{"compound": "Ba1 Si3 Sr1", "space_group": "No. 38", "method": "r2SCAN meta-GGA", "remark": "doubtful: the cell and its end members may not have kept one structure", "enthalpy of mixing ΔH_mix from the Cmcm end members Sr₂Si₃ and Ba₂Si₃ [meV atom⁻¹]": 13.22}